a rearranged form of bare monoclinic HfO2(001), after adsorbing 2.8 HF per nm² (1.05 nm² cell) was studied in r2SCAN+rVV10 (remark: a rebuilt layer, which a real surface needn't reach), where its mean Bader charge before the modification (surface Hf bonded to 1 F of the added atoms) equals 2.65 e, its mean Bader charge after the modification (surface Hf bonded to 1 F of the added atoms) equals 2.74 e, its mean length of the intact back bonds to O before the modification (surface Hf bonded to 1 F of the added atoms) equals 2.099 Å and its mean length of the intact back bonds to O after the modification (surface Hf bonded to 1 F of the added atoms) equals 2.151 Å.